Simulation summary

CsLuCdSe3 (Cmcm, no. 63) was studied in hybrid DFT (HSE06), where its calculated E_g^dir equals 3.08 eV. Within hybrid DFT (HSE06), Rb2Hf2SnO7 (P-1) is found to have a calculated E_g^dir of 4.99 eV. KPb3SbTe5 (R3m, no. 160) was studied in hybrid DFT (HSE06), where its calculated E_g^dir equals 0.72 eV. Ba2OTe (P4/nmm, no. 129) was studied in hybrid DFT (HSE06), where its calculated E_g^dir equals 2.65 eV. When it is measured, the optical gap is 3.0 eV (approximate value). AgHg3Te3I (Cm, no. 8) was studied in DFT (r2SCAN), where its calculated E_g^dir equals 0.19 eV. Within hybrid DFT (HSE06), Na4InBr5 (I4/m, no. 87) is found to have a calculated E_g^dir of 3.25 eV. NaMgBO3 (C2/c, no. 15) was studied in DFT (PBEsol), where its calculated E_g^dir equals 3.70 eV. ScOCl (Pmmn) was studied in DFT (r2SCAN), where its calculated E_g^dir equals 4.79 eV.